- Ti4GeN3 (P63/mmc, #194): PBEsol heat of formation -1.64 eV atom⁻¹
- Zr2Zn (I4/mmm), (110) surface: r²SCAN+rVV10 surface energy per unit area 1.92 J/m2